Calculated properties

At the DD-r2SCANH with spin-orbit coupling level, lithium niobium oxide (Li5NbO5) [No. 12] shows a DD-r²SCANH direct–fundamental gap difference Eg,dir − Eg of 0.13 eV.

At the r2SCAN+U level, nickel palladium oxide (NiPdO3) [No. 148] shows a calculated density of 6.86 g/cm^3 and a signed distance to the hull of all other phases (positive above) of -25 meV per atom.

At the r2SCAN, from the optical spectrum level, sodium lithium tin antimonide (Na4Li8Sn3Sb) [No. 160] shows a conduction-electron plasma energy of 2.31 eV.

At the r2SCAN+U level, yttrium copper oxide (YCuO3) [No. 62] shows a formation energy from the elements of -2.29 eV per atom.